Relaxed structures from a DFT study of Al on Zr's site near the interface of amorphous ZrO2 on amorphous Al2O3

They can include metastable forms and reference structures, such as a clean host or a free molecule. Learned potentials proposed many of the starting structures, and made any amorphous part.

A periodic cell (Al105O316Zr79, net moment 1 μB), relaxed in HSE06:
500
Lattice="11 11 0 -11 11 0 0 0 23.5601" pbc="T T T"
O 0.711 4.473 0.086
Zr -0.005 6.524 0.1
Al 3.304 18.107 0.08
Al 3.225 7.133 0.189
O 0.729 15.496 0.173
Zr 0.031 17.532 0.211
Zr 1.108 9.459 0.32
Zr -6.374 13.204 0.423
Zr 4.657 13.231 0.412
Zr 1.101 20.445 0.392
O -1.367 3.041 0.521
O 7.076 7.212 0.487
O -3.843 7.265 0.467
O 2.341 11.129 0.548
O -1.354 14.071 0.519
O 3.713 5.419 0.597
O -8.688 11.122 0.569
O 3.749 16.386 0.553
Zr -2.859 12.822 0.815
Zr 8.135 12.753 0.778
Zr -6.549 9.944 1.012
Zr 4.465 9.982 1.035
O 1.529 7.557 1.145
O -0.898 8.2 1.141
Zr -2.872 8.86 1.1
Zr 7.987 8.87 1.103
O -0.958 19.229 1.09
O 1.645 18.55 1.291
O -6.628 7.728 1.431
O 8.561 10.893 1.426
O -2.463 10.951 1.415
O 4.418 7.755 1.47
O -3.539 4.998 1.576
O -3.53 15.939 1.578
O 0.894 1.916 1.651
O -4.724 9.777 1.666
O 0.906 12.934 1.675
Zr 5.432 5.732 1.816
O 6.275 9.795 1.837
Zr -5.642 5.728 1.903
O -0.658 5.752 2.032
O -6.597 12.029 2.005
O 4.312 12.047 1.975
O -5.99 14.65 1.967
O 5.014 14.626 2.001
Zr 0.038 3.781 2.122
O -0.759 16.796 2.135
Zr 0.029 14.787 2.195
O 0.782 9.848 2.28
O 0.716 20.831 2.38
O 6.947 12.598 2.475
O -7.703 9.82 2.681
O 3.347 9.815 2.746
Zr -8.913 11.57 2.748
Zr 2.11 11.551 2.743
O -3.944 12.734 2.652
O 1.67 4.344 3.001
Zr 0.221 7.914 2.99
O 8.48 8.947 3.144
Zr -0.389 19.101 3.087
O -2.705 8.99 3.156
O 1.606 15.308 3.163
Zr 2.977 18.881 3.248
Zr -2.615 5.376 3.349
Zr -3.718 10.784 3.267
O -4.151 17.744 3.271
O -4.353 6.641 3.363
Zr 7.524 10.832 3.446
Zr -2.681 16.321 3.424
O 3.924 17.082 3.372
O 4.372 6.09 3.525
O -1.523 14.495 3.544
O -1.458 3.634 3.568
O 2.003 7.129 3.622
Zr 3.824 8.062 3.632
Zr 5.219 13.311 3.566
Zr -5.851 13.438 3.609
O 1.216 18.184 3.95
O 9.17 11.81 4.027
O -7.724 12.588 4.091
O -1.403 6.949 4.175
O 3.364 12.48 4.152
O 7.006 14.921 4.185
O -4.061 14.953 4.258
O -2.153 11.447 4.414
O 1.002 11.7 4.434
O -10.024 11.786 4.434
O -1.583 17.94 4.41
Zr 2.655 5.143 4.479
O 5.649 9.048 4.47
O -4.867 9.681 4.538
O 4.499 14.828 4.715
O -6.658 14.892 4.709
Zr 2.767 15.895 4.655
Zr -3.534 7.964 4.794
O 0.204 8.891 4.787
Zr 7.452 7.928 4.887
O 6.601 12.296 4.924
Zr -2.687 13.4 4.963
Zr 8.381 13.522 4.954
O -0.229 19.99 5.013
O -7.472 8.365 5.125
O -4.67 12.572 5.191
O 8.238 9.888 5.502
Zr -0.51 10.726 5.467
Zr 10.406 10.895 5.463
O 1.808 3.542 5.613
O -3.339 6.025 5.628
O 3.374 8.364 5.632
O 1.899 14.336 5.698
O -3.479 16.985 5.684
O -2.072 8.976 5.89
Zr -8.704 12.508 5.927
Zr 5.951 15.759 5.934
O 1.468 6.139 5.953
Zr 2.372 12.354 5.979
Zr -5.237 15.807 5.953
Zr -0.044 18.106 6.042
Zr -0.464 7.37 6.145
O -0.931 12.827 6.142
O 1.677 16.905 6.115
O -1.017 1.934 6.22
Zr -6.22 9.482 6.168
O -6.918 11.444 6.317
O -0.7 16.148 6.276
O -0.812 5.324 6.354
O 4.128 5.929 6.433
Zr 4.86 9.478 6.431
O 4.215 16.866 6.405
O 4.209 11.456 6.465
O -3.233 3.512 6.644
O -4.485 8.372 6.606
O -9.749 10.97 6.743
O -3.027 14.326 6.733
O 6.621 8.381 6.757
O 1.284 10.845 6.757
Zr 0.8 4.313 7.162
O -6.063 14.324 7.191
O 5.072 14.316 7.219
Zr 2.746 7.156 7.33
Zr 0.838 15.112 7.261
O -3.287 11.746 7.434
Zr -5.292 12.427 7.353
O 1.175 19.109 7.375
O 0.912 8.236 7.463
O -1.112 10.529 7.504
O 9.92 10.454 7.501
Zr -2.382 16.16 7.548
Zr -2.46 5.234 7.593
Zr -3.145 9.656 7.581
Zr 7.877 9.811 7.596
Zr 2.945 17.909 7.584
O 7.812 11.898 7.739
Zr 5.78 12.483 7.683
O -1.509 18.187 7.693
O 1.562 2.429 7.877
O -4.493 5.437 7.87
O -1.698 7.28 7.864
O -7.204 8.743 7.936
O -5.189 10.367 7.932
O 1.689 13.264 7.944
O -4.471 16.267 7.908
Zr -1.602 12.744 8.037
O 3.764 8.812 8.122
O 5.888 10.385 8.081
Zr -1.347 1.68 8.235
O -0.846 14.635 8.297
O -0.922 3.798 8.39
O 1.71 5.609 8.418
Zr 0.768 20.878 8.401
Zr 0.657 10.032 8.508
O 1.663 16.494 8.515
O -6.936 12.082 8.908
Zr -5.832 15.33 9.032
Zr 5.283 15.373 9.043
O 4.227 12.147 9.136
O -4.767 13.455 9.177
O 6.335 13.571 9.317
O 0.026 0.735 9.471
O -2.643 9.328 9.491
O 8.398 9.274 9.461
Zr -6.668 10.084 9.509
O -0.352 11.813 9.496
O 4.206 17.158 9.467
O -2.431 5.55 9.637
O 4.234 6.092 9.635
O 3.451 14.702 9.578
O -2.267 16.385 9.607
O 3.288 3.672 9.659
Zr 4.305 10.133 9.689
O -8.762 10.477 9.698
O 2.157 10.68 9.749
Zr -8.697 12.83 9.72
Zr 2.308 12.965 9.859
O -2.699 13.517 9.862
Zr -1.457 18.36 9.936
Zr -1.532 7.453 9.983
O 0.084 19.76 9.987
O -1.951 2.228 10.096
O 0.054 8.796 10.086
O -5.225 8.557 10.198
O 5.731 8.596 10.284
Zr 2.283 5.386 10.392
Zr 2.346 16.342 10.432
O 2.355 18.441 10.353
O 2.289 7.441 10.453
O 0.909 3.848 10.643
Zr -1.358 4.098 10.654
O -5.175 10.993 10.693
O 1.304 14.67 10.694
Al -2.053 14.999 10.749
O 5.83 11.021 10.859
O -0.406 6.132 11.145
Zr -5.364 12.932 11.075
Zr 5.513 12.982 11.094
O -5.37 15.063 11.055
O 5.601 15.143 11.108
O -0.268 17.267 11.116
Zr -6.527 7.378 11.162
Zr 4.443 7.37 11.204
Zr -3.737 9.659 11.198
Zr 7.334 9.655 11.168
Zr -0.765 0.892 11.439
O -7.272 12.696 11.444
O -7.348 9.217 11.454
O 3.581 9.267 11.477
Zr -0.787 11.755 11.454
O -2.604 18.822 11.528
O -2.57 7.914 11.616
O 3.601 12.772 11.557
Zr 1.545 19.93 11.565
O 1.333 1.494 11.678
Zr 1.518 8.939 11.657
O -0.964 13.86 11.651
O 1.154 12.426 11.805
O -2.778 11.425 11.885
O 8.284 11.371 11.889
O -0.762 2.769 12.239
O -2.726 4.489 12.171
O 3.234 5.878 12.236
O -4.814 6.631 12.238
O -2.883 15.558 12.19
O 3.274 16.929 12.231
Al 0.936 3.24 12.342
Al -4.443 4.9 12.299
O 6.101 6.614 12.28
Al 0.701 14.251 12.28
O -0.029 21.136 12.273
O -0.116 10.072 12.377
Al -4.6 15.88 12.357
Al -0.226 6.294 12.915
Al -8.249 12.252 12.883
O 6.433 13.11 12.897
O -4.541 13.162 12.918
Al -0.235 17.32 12.866
Al 2.623 12.287 12.972
O 1.122 7.48 13.086
O 7.04 9.136 13.148
Al -3.441 18.383 13.097
O 1.171 18.474 13.076
Al -3.437 7.405 13.154
O -4.019 9.167 13.18
O 0.659 4.798 13.261
O 0.44 15.741 13.268
O -8.889 10.523 13.404
O 2.057 10.501 13.439
Al -2.88 12.435 13.464
Al 8.099 12.352 13.473
O 2.207 2.9 13.556
O 2.004 13.909 13.555
O -1.896 6.361 13.713
O -1.096 11.931 13.738
O -1.923 17.395 13.697
Al 2.749 6.571 13.832
O -6.741 11.672 13.805
O 9.83 11.778 13.821
Al 2.769 17.614 13.831
O 4.159 11.715 13.868
Al -2.587 4.577 14.143
O -4.37 4.669 14.051
O -7.404 8.222 14.119
O 3.57 8.199 14.08
Al -10.681 10.702 14.055
Al 0.298 10.72 14.104
Al -2.621 15.644 14.12
O -4.419 15.654 14.103
O -2.364 2.836 14.419
Al 3.559 10.045 14.427
Al -7.417 10.056 14.419
Al -5.376 12.572 14.392
Al 5.601 12.55 14.383
O -2.286 13.918 14.353
O 4.361 5.895 14.695
O -3.935 11.533 14.684
O 7.011 11.478 14.672
O 4.385 16.91 14.695
Al 6.86 9.703 14.819
Al -4.142 9.764 14.844
Al 1.49 4.072 14.857
O -4.215 7.352 14.913
O 6.766 7.37 14.906
Al 1.452 15.061 14.857
O 0.826 1.204 15.109
Al -0.803 2.126 15.079
Al -0.786 13.163 15.13
Al -6.068 7.579 15.196
Al 4.912 7.573 15.177
O 0.806 12.168 15.193
O 1.932 16.798 15.236
O 1.93 5.819 15.271
Al 5.411 15.654 15.308
O -5.805 9.547 15.437
O 5.173 9.525 15.39
O -0.264 9.665 15.4
Al -5.635 15.644 15.35
O -0.198 20.65 15.382
O -0.201 3.828 15.512
O 5.23 13.861 15.533
O -5.803 13.845 15.562
O -0.182 14.813 15.605
O 8.217 9.194 15.835
O -2.809 9.204 15.854
O -7.944 10.799 15.95
O -2.582 5.216 15.98
O 3.018 10.74 15.976
O -2.586 16.23 15.974
Al -2.811 7.327 16.102
Al -2.804 18.325 16.076
O 2.367 3.186 16.18
Al -8.828 12.33 16.23
O 2.381 14.161 16.17
Al 2.185 12.305 16.262
O -1.039 7.1 16.399
O -1.495 12.224 16.445
O -1.029 18.093 16.388
Al 9.317 10.421 16.539
O 9.577 12.218 16.474
Al -0.791 5.183 16.625
Al -1.716 10.425 16.573
Al -0.791 16.201 16.642
Al 0.033 8.479 16.688
Al 0.054 19.465 16.668
O 4.343 7.425 16.847
O -6.642 7.423 16.857
Al 2.196 6.235 17.005
Al 2.202 17.22 16.982
O -5.175 15.909 17.084
O 5.849 15.895 17.065
Al -6.648 10.306 17.169
Al 4.348 10.294 17.164
O 1.604 7.922 17.337
Al -5.534 13.431 17.327
Al 5.478 13.432 17.298
O 1.621 18.908 17.319
O -5.737 11.762 17.413
O 5.245 11.764 17.354
Al -3.37 4.646 17.514
O 7.222 13.843 17.54
O -3.792 13.87 17.53
Al -3.385 15.683 17.515
O 0.669 5.503 17.564
O 0.679 16.513 17.572
O -3.641 7.167 17.695
Al 8.476 12.643 17.747
O -3.634 18.148 17.68
O -0.653 9.728 17.822
O 8.021 10.958 17.832
Al -2.559 12.655 17.753
O -0.642 20.704 17.804
O -2.995 10.967 17.852
O -8.544 12.534 17.938
Al 2.51 3.376 17.97
Al -5.375 7.646 18.021
Al 5.629 7.636 18
O 2.462 12.527 17.963
Al 2.521 14.369 17.961
O 3.173 16.176 18.041
O -1.455 4.341 18.107
O 3.163 5.187 18.063
O -1.455 15.383 18.13
O -5.445 9.373 18.225
O 5.571 9.368 18.186
O -8.03 10.053 18.384
O 2.997 10.057 18.415
Al 4.866 4.995 18.646
O -6.633 14.177 18.59
O 4.381 14.169 18.575
Al 4.877 15.986 18.619
Al 2.135 8.648 18.878
Al 6.925 10.193 18.929
Al 2.127 19.636 18.867
Al -4.084 10.199 18.956
O 1.145 3.538 19.141
O 1.155 14.541 19.145
Al 0.116 5.038 19.243
Al 0.121 16.038 19.247
O -1.894 2.024 19.318
O -3.404 5.098 19.258
O -1.917 13.056 19.311
O -3.42 16.108 19.264
O -5.703 6.58 19.362
O 5.301 6.594 19.362
Al -0.317 10.381 19.436
Al -8.339 11.486 19.437
Al -0.318 21.353 19.421
Al -2.997 6.926 19.472
Al 2.676 11.484 19.467
Al -3.001 17.925 19.475
O -1.262 6.795 19.657
O -3.322 8.809 19.745
O 7.656 8.795 19.733
O -10.163 11.611 19.741
O -1.272 17.817 19.704
Al -2.211 3.804 19.767
O 0.664 8.972 19.821
O 0.849 11.623 19.771
Al -2.219 14.829 19.778
O 0.664 19.953 19.834
O 1.116 6.216 20.189
O 3.021 7.91 20.183
O 1.108 17.212 20.203
O 3.026 18.898 20.167
O -4.321 11.408 20.297
O 6.681 11.39 20.281
Al 0.972 2.288 20.382
Al 0.997 13.304 20.399
O 5.323 15.419 20.44
O -8.275 12.98 20.465
O 2.745 12.983 20.478
O -5.689 15.43 20.455
Al -0.001 7.536 20.584
O 9.432 10.739 20.575
O -1.572 10.792 20.573
Al -7.057 14.203 20.583
Al 3.961 14.205 20.582
Al 0.002 18.531 20.634
O -0.763 4.183 20.73
Al 8.245 12.244 20.71
Al -2.765 12.28 20.72
O -0.768 15.197 20.748
O -7.279 10.608 20.75
O 3.728 10.604 20.793
Al 2.687 6.303 21.031
O -3.208 14.035 21.048
O 7.811 14.006 21.044
Al 2.678 17.296 21.025
Al -5.306 6.062 21.17
Al 5.692 6.064 21.19
O -3.747 6.923 21.191
O -3.745 17.912 21.202
O 2.966 4.514 21.356
Al 7.229 8.646 21.442
Al 3.958 8.831 21.409
Al -7.057 8.857 21.378
Al -5.759 11.261 21.437
O 2.97 15.514 21.354
Al -3.763 8.658 21.457
Al 5.26 11.251 21.453
O -5.967 13.211 21.596
O 5.045 13.209 21.606
O -5.358 9.339 21.687
O 5.651 9.337 21.713
Al -4.659 14.443 21.848
Al 6.361 14.449 21.833
O -6.697 6.936 21.936
O 4.308 6.938 21.939
O 0.428 2.36 22.09
O 0.469 13.414 22.111
O 0.003 8.058 22.278
Al -1.503 10.639 22.324
Al 9.5 10.574 22.327
O 0.059 19.047 22.344
Al -0.675 3.807 22.543
O -2.539 12.036 22.492
O 8.445 11.967 22.477
O -4.662 5.053 22.595
O -2.61 9.303 22.623
O 8.364 9.258 22.639
Al -0.645 14.838 22.565
O -4.655 16.041 22.622
O 1.944 6.34 22.671
O 1.941 17.333 22.685
O -1.628 5.435 22.911
O -7.901 8.898 23.049
O -1.578 16.483 22.954
Al 2.483 4.54 23.122
O 3.124 8.902 23.084
O 0.039 10.959 23.064
Al 2.488 15.53 23.126
O 0.031 21.91 23.085
O -5.967 11.324 23.205
O 5.131 11.332 23.239
O -8.236 13.761 23.439
O 2.784 13.764 23.443
Al 1.271 1.515 23.48
Al -3.279 5.694 23.489
Al 1.288 12.533 23.5
O -4.441 13.657 23.501
O 6.589 13.692 23.485
Al -3.251 16.678 23.505

A periodic cell (Al105O316Zr79, charge -1), relaxed in HSE06:
500
Lattice="11 11 0 -11 11 0 0 0 23.5601" pbc="T T T"
Al -3.258 5.661 0.015
O 0.703 4.485 0.14
Al 3.279 7.119 0.089
O 0.73 15.481 0.13
Al 3.3 18.115 0.057
Zr 0.024 6.533 0.162
Zr 0.053 17.519 0.163
Zr 1.101 9.452 0.394
Zr -6.362 13.26 0.417
Zr 1.11 20.443 0.376
O -1.393 3.062 0.524
O 3.731 5.396 0.539
O -3.858 7.226 0.518
O 7.123 7.216 0.546
O -8.703 11.131 0.547
Zr 4.629 13.239 0.469
O -1.374 14.068 0.512
O 3.75 16.388 0.532
O 2.315 11.13 0.582
Zr -2.88 12.782 0.758
Zr 8.119 12.788 0.832
O -0.897 8.254 1.05
Zr -2.941 8.896 1.045
Zr -6.521 9.98 0.976
Zr 4.462 9.966 1.03
Zr 8.085 8.847 1.106
O -0.898 19.209 1.102
O 1.694 18.547 1.206
O 1.65 7.542 1.271
O -6.6 7.74 1.391
O 4.371 7.742 1.426
O -2.426 10.933 1.365
O 8.55 10.919 1.444
O -3.569 4.951 1.644
O -3.544 15.937 1.597
O 0.861 1.92 1.676
O 6.291 9.747 1.734
O -4.698 9.787 1.692
O 0.867 12.908 1.66
Zr -5.647 5.746 1.896
Zr 5.358 5.757 1.885
O -6.698 12.079 1.96
O 4.382 12.05 2.026
O -5.997 14.671 1.995
O 5.008 14.652 2.027
O -0.731 5.814 2.104
O -0.69 16.792 2.091
Zr -0.012 3.791 2.171
Zr 0 14.762 2.169
O 0.755 9.8 2.371
O -4.107 12.61 2.424
O 0.799 20.753 2.362
O -7.634 9.861 2.635
O 7.021 12.656 2.648
O 3.32 9.837 2.685
Zr -8.897 11.552 2.74
Zr 2.083 11.57 2.77
Zr -0.328 8.004 3.046
O 1.601 4.269 3.096
O -2.514 8.931 3.087
O 1.615 15.242 3.071
Zr -0.233 18.892 3.084
Zr 3.004 7.89 3.248
O 8.438 8.903 3.171
Zr 3.074 18.909 3.182
Zr -3.645 10.815 3.344
Zr 7.353 10.751 3.336
O 3.942 6.093 3.363
O -4.361 6.645 3.395
Zr -2.737 16.251 3.425
O 3.992 17.114 3.39
O -4.356 17.609 3.391
Zr -2.736 5.27 3.492
O -1.549 3.495 3.563
Zr -5.821 13.362 3.574
O -1.509 14.526 3.591
Zr 5.163 13.426 3.671
O 1.437 17.909 3.725
O 1.299 7.022 3.902
O -7.701 12.556 4.107
O 3.297 12.565 4.14
O -1.978 11.625 4.187
O -4.031 14.865 4.246
O 6.918 14.877 4.325
O -1.573 17.826 4.34
O -1.565 6.922 4.351
O -4.878 9.579 4.446
O 0.964 11.731 4.439
O 8.909 11.427 4.469
O -9.979 11.615 4.473
Zr 2.696 4.926 4.588
O 6.203 9.634 4.584
Zr 2.528 16.083 4.599
O -6.55 14.876 4.739
O 4.311 14.944 4.699
Zr -3.49 7.955 4.823
Zr 7.445 7.878 4.904
O -0.015 8.908 4.922
O -4.497 12.354 4.897
O 0.067 19.828 4.882
Zr -2.663 13.393 5.047
O 3.553 8.409 5.1
O -7.52 8.453 5.066
Zr 8.354 13.369 5.067
O 6.399 12.493 5.208
Zr -0.582 10.766 5.494
O 1.875 3.341 5.639
O -3.384 5.911 5.608
Zr 10.522 10.681 5.552
O 1.707 14.46 5.638
O -2.393 9.475 5.697
O -3.489 16.959 5.777
Zr 5.706 15.937 5.909
Zr -0.001 7.088 6.026
O 8.866 8.914 5.996
Zr -8.646 12.352 5.972
Zr 2.296 12.451 5.96
Zr -6.213 9.432 6.138
Zr -5.13 15.704 6.061
O -0.825 1.815 6.211
O -0.666 5.079 6.182
O 1.714 5.889 6.16
Zr 4.774 9.472 6.224
O 1.413 17.028 6.156
Zr -0.463 18.2 6.247
O -6.81 11.423 6.299
O -0.996 12.777 6.271
O 4.104 11.45 6.397
O -0.89 16.16 6.431
O 4.032 16.987 6.431
O 4.252 5.911 6.513
O -4.505 8.29 6.583
O 6.46 8.34 6.683
O 1.29 10.882 6.745
O -3.349 14.392 6.703
O -2.917 3.259 6.824
O -9.678 10.791 6.817
O 5.085 14.352 7.115
Zr 0.849 4.096 7.218
O -6.096 14.229 7.307
Zr 0.711 15.114 7.264
Zr -2.363 5.177 7.439
O 1.19 8.09 7.406
O -3.282 11.795 7.373
Zr 5.753 12.422 7.422
Zr -3.206 9.708 7.521
O 7.779 11.734 7.491
O 0.911 19.116 7.505
O -1.388 7.104 7.612
Zr 7.825 9.648 7.627
O -1.034 10.401 7.582
O 9.91 10.486 7.593
Zr -5.285 12.379 7.573
Zr 2.676 17.978 7.64
Zr 2.954 6.874 7.695
Zr -2.499 16.016 7.73
O -4.434 5.353 7.775
O 1.705 2.29 7.903
O -7.283 8.745 7.919
O 1.743 13.371 7.873
O -1.696 18.09 7.94
O 3.766 8.756 7.982
O -5.184 10.306 7.96
O 5.827 10.368 7.993
Zr -1.494 1.655 8.136
O -4.542 16.225 8.073
Zr -1.478 12.453 8.249
O -0.83 3.724 8.401
Zr 0.801 9.844 8.405
O -1.053 14.475 8.37
O 1.619 5.457 8.541
O 1.683 16.358 8.536
Zr 0.702 20.923 8.536
O -6.981 11.953 8.896
Zr 5.385 15.28 8.981
O 4.1 12.047 9.074
O -2.793 8.831 9.233
O 6.277 13.406 9.18
Zr -5.855 15.187 9.165
O -4.728 13.365 9.346
O 0.002 0.746 9.485
O -2.374 5.491 9.506
O 4.117 6.058 9.501
O 8.345 9.248 9.505
O 0.126 11.992 9.501
O 4.381 17.035 9.541
Zr -6.683 9.998 9.555
Zr 4.313 10.078 9.591
O 3.589 14.555 9.628
O -2.396 16.365 9.748
O 3.238 3.66 9.816
Zr -1.495 7.363 9.824
O 2.178 10.46 9.801
Zr -8.644 12.801 9.797
Zr 2.187 12.84 9.823
O -8.804 10.383 9.852
O -2.249 11.266 9.872
O 0.037 8.75 9.989
Zr -1.583 18.387 10.007
O -2.007 2.189 10.064
O 0.04 19.623 10.092
O 5.731 8.536 10.224
O -5.166 8.567 10.196
O 2.379 18.338 10.157
O 2.275 7.43 10.327
Zr 2.563 16.225 10.398
Zr 2.119 5.364 10.504
O 0.859 3.725 10.636
Zr -1.333 4.016 10.589
O -5.174 10.923 10.691
O 1.375 14.668 10.71
O 5.77 10.991 10.828
O -0.29 6.049 11.048
Zr -3.517 9.796 10.98
Zr 5.376 12.956 10.971
O 5.753 15.064 11.045
Zr -6.353 7.312 11.124
Zr 4.423 7.317 11.141
Zr 7.244 9.656 11.219
O -5.367 14.998 11.162
Al -1.697 15.574 11.151
Zr -5.162 12.822 11.288
O -0.62 17.032 11.324
Zr -0.77 0.839 11.425
Zr -0.952 11.85 11.403
O -2.428 7.962 11.52
O -7.331 9.08 11.459
O 3.599 9.155 11.486
O -7.155 12.603 11.457
O 3.488 12.647 11.512
O -0.998 13.993 11.542
Zr 1.597 19.864 11.54
Zr 1.493 8.989 11.551
O -2.696 18.834 11.609
O 1.376 1.454 11.704
O 8.283 11.315 11.882
O 1.031 12.463 11.918
O -3.079 11.806 12.019
O -2.633 4.483 12.148
O -0.768 2.689 12.234
O 3.22 5.925 12.236
O -4.687 6.602 12.177
O 3.312 16.952 12.21
Al 0.924 3.164 12.348
Al -4.347 4.859 12.253
O 6.035 6.564 12.321
O -0.212 10.135 12.267
Al 0.712 14.256 12.277
O 0.03 21.114 12.267
O -2.902 15.634 12.405
Al -4.653 15.812 12.504
Al -0.219 6.285 12.824
O 6.374 13.045 12.804
Al -8.195 12.234 12.878
Al -3.331 7.485 13.031
O 1.107 7.492 12.995
Al 2.552 12.303 12.982
Al -0.278 17.323 13.035
O 1.152 18.41 13.019
O -3.863 9.257 13.052
O 0.688 4.783 13.185
O 6.907 9.139 13.175
O -4.651 13.41 13.181
Al -3.547 18.383 13.16
O 0.358 15.703 13.336
O -8.855 10.515 13.423
O 2.002 10.477 13.382
Al 8.063 12.334 13.438
O 2.076 13.996 13.527
O 2.225 2.891 13.552
Al -2.961 12.569 13.62
O -1.858 6.377 13.65
O -1.173 11.988 13.728
Al 2.697 6.622 13.823
O -6.72 11.677 13.842
O 9.801 11.728 13.831
Al 2.819 17.599 13.818
O 4.083 11.726 13.885
O -1.962 17.495 13.858
O -4.336 4.65 14.005
Al -10.663 10.693 14.044
Al 0.237 10.762 13.999
Al -2.547 4.577 14.114
O -7.437 8.221 14.146
O 3.5 8.218 14.159
Al 5.56 12.551 14.314
O -4.455 15.745 14.273
Al -2.671 15.713 14.276
O -2.384 2.817 14.379
Al -7.4 10.052 14.437
Al 3.485 10.05 14.42
Al -5.439 12.609 14.541
O -2.294 13.995 14.488
O 4.434 16.922 14.647
O 4.291 5.908 14.75
Al -4.117 9.771 14.742
O 6.97 11.486 14.656
Al 1.471 4.088 14.821
O -4.186 7.424 14.82
O -3.985 11.575 14.773
Al 6.812 9.717 14.851
Al 1.466 15.069 14.867
Al -0.827 2.112 15.044
O 6.713 7.411 14.96
O 0.818 1.209 15.092
O 0.825 12.221 15.094
Al -0.767 13.205 15.138
O 1.858 5.846 15.242
Al -6.045 7.601 15.161
Al 4.855 7.594 15.218
O 1.963 16.809 15.223
O -0.274 9.721 15.347
Al 5.442 15.647 15.258
O -0.236 3.849 15.444
O -5.782 9.544 15.373
O 5.126 9.55 15.428
O -0.174 20.649 15.386
O 5.234 13.861 15.488
Al -5.718 15.671 15.452
O -5.887 13.869 15.708
O -0.152 14.834 15.671
O -2.811 9.246 15.823
O 8.216 9.217 15.819
O -2.579 5.228 15.937
Al -2.815 7.378 16.048
O 2.957 10.732 15.974
O -7.91 10.843 15.964
O -2.578 16.274 16.068
Al -2.791 18.348 16.079
O 2.312 3.217 16.177
Al 2.172 12.316 16.234
Al -8.844 12.359 16.22
O 2.4 14.165 16.163
O -1.046 7.132 16.356
O -1.014 18.118 16.434
Al 9.32 10.439 16.526
Al -1.721 10.463 16.543
O 9.585 12.237 16.473
O -1.449 12.258 16.458
Al -0.803 5.205 16.587
Al 0.026 8.52 16.628
Al -0.764 16.229 16.695
Al 0.068 19.488 16.69
O -6.653 7.403 16.816
O 4.319 7.443 16.892
Al 2.16 6.253 16.977
O 5.854 15.898 17.025
Al 2.256 17.25 16.974
Al 4.328 10.293 17.139
Al -6.666 10.345 17.206
O -5.196 15.954 17.157
O 1.579 7.938 17.309
O 5.215 11.771 17.344
Al 5.477 13.432 17.254
O 1.642 18.934 17.322
Al -5.536 13.445 17.438
Al -3.366 4.654 17.475
O 0.644 5.512 17.545
O -5.715 11.767 17.537
O 7.219 13.851 17.503
O -3.651 7.176 17.639
O -3.788 13.911 17.585
Al -3.416 15.742 17.576
O 0.727 16.54 17.579
Al 8.475 12.662 17.738
O -3.633 18.173 17.7
O -0.649 9.756 17.781
O -2.993 11.013 17.826
O 8.012 10.98 17.819
Al -2.531 12.697 17.752
O -0.644 20.736 17.807
O 2.451 12.531 17.94
O -8.548 12.562 17.931
Al 2.472 3.403 17.965
O 3.132 5.207 18.042
Al -5.387 7.639 17.982
Al 5.628 7.662 18.018
Al 2.538 14.372 17.952
O 3.197 16.178 18.037
O -1.471 4.359 18.082
O -5.471 9.363 18.186
O 5.563 9.393 18.188
O -1.405 15.421 18.187
O -8.049 10.087 18.393
O 2.985 10.051 18.405
O -6.673 14.21 18.635
O 4.402 14.169 18.56
Al 4.905 15.98 18.605
Al 4.816 5.041 18.679
Al 2.113 8.647 18.862
Al -4.124 10.247 18.89
Al 6.908 10.233 18.922
Al 2.126 19.66 18.873
O 1.113 3.557 19.14
O 1.177 14.54 19.144
O -3.425 5.111 19.221
Al 0.082 5.061 19.226
Al 0.162 16.033 19.246
O -1.924 2.054 19.318
O -5.695 6.582 19.333
O -1.875 13.072 19.311
O -3.392 16.151 19.312
O 5.279 6.632 19.386
Al -3.014 6.947 19.425
Al -0.317 10.386 19.406
Al -8.356 11.519 19.446
Al 2.677 11.489 19.441
Al -0.331 21.381 19.429
Al -2.993 17.98 19.496
O -1.28 6.804 19.644
O -3.348 8.843 19.67
O 7.654 8.851 19.734
O -10.181 11.646 19.738
O -1.276 17.885 19.722
Al -2.237 3.829 19.765
O 0.637 8.966 19.805
O 0.855 11.621 19.758
Al -2.189 14.854 19.794
O 0.67 19.99 19.837
O 1.097 6.226 20.171
O 2.997 7.922 20.184
O 1.122 17.239 20.183
O 3.04 18.918 20.155
O -4.32 11.423 20.27
O 6.671 11.417 20.289
Al 0.95 2.317 20.393
Al 1.006 13.297 20.394
O 5.332 15.431 20.445
O -1.567 10.784 20.549
O -8.301 13.003 20.478
O 2.757 12.986 20.457
O -5.708 15.469 20.462
Al -0.021 7.538 20.591
O 9.428 10.789 20.59
Al -7.076 14.223 20.583
Al 3.975 14.207 20.57
Al 0.019 18.558 20.628
O -0.79 4.214 20.734
O -7.273 10.638 20.743
Al -2.755 12.279 20.688
Al 8.229 12.277 20.727
O 3.725 10.623 20.771
O -0.739 15.213 20.765
Al 2.654 6.315 21.023
O -3.207 14.036 21.019
Al 2.7 17.297 20.999
O -3.752 6.96 21.139
O 7.804 14.036 21.062
Al -5.283 6.069 21.165
Al 5.697 6.102 21.194
O -3.761 17.978 21.206
O 2.936 4.53 21.345
O 2.973 15.509 21.333
Al -3.768 8.694 21.38
Al 7.223 8.707 21.442
Al -7.048 8.88 21.365
Al 3.934 8.873 21.393
Al -5.753 11.299 21.424
Al 5.242 11.284 21.462
O -5.967 13.235 21.564
O 5.05 13.224 21.608
O -5.353 9.367 21.681
O 5.632 9.365 21.724
Al -4.655 14.476 21.816
O -6.683 6.937 21.915
O 4.289 6.957 21.945
Al 6.355 14.456 21.865
O 0.411 2.395 22.104
O 0.457 13.383 22.101
O 0.031 8.025 22.294
Al -1.493 10.62 22.302
Al 9.488 10.627 22.344
O 0.074 19.062 22.333
O -2.542 12.015 22.45
O 8.42 12.006 22.506
Al -0.687 3.834 22.557
O -4.612 5.068 22.597
O -2.618 9.287 22.574
O 8.38 9.285 22.639
Al -0.644 14.828 22.565
O -4.628 16.075 22.593
O 1.953 17.324 22.646
O 1.925 6.34 22.675
O -1.605 5.465 22.963
O -7.875 8.918 23.025
O -1.587 16.481 22.956
Al 2.466 4.534 23.12
O 3.094 8.916 23.061
O 0.046 10.919 23.06
Al 2.491 15.526 23.105
O 0.016 21.939 23.103
O -5.915 11.374 23.2
O 5.07 11.354 23.241
O 2.753 2.765 23.432
O 2.768 13.756 23.446
Al 1.246 1.524 23.5
Al 1.275 12.517 23.496
O -4.436 13.705 23.455
O 6.564 13.692 23.529
Al -3.253 16.673 23.534
